Calculated properties

compound; system; method; remark; quadrupole coupling C_Q of ²H [MHz]; field-gradient asymmetry η
amorphous InGaZnO4; "H atom (of a hydroxyl; nearest O at 0.992 and 1.69 Å; its O has Ga at 1.93 Å (which has 3 O), In at 2.62 Å (6 O)) at interstitial H (charge -1; as a hydroxyl; nearest metals Ga at 2.2 Å, Zn at 2.3 Å, Ga at 2.7 Å, Ga at 2.7 Å and In at 3.0 Å)"; r2SCAN meta-GGA; "such values missed their lab check, which had only other elements; a learned potential made the glass; metals trap two of the electrons, and in HSE06 such forms are almost never as stable as charge +1"; 0.216; 0.07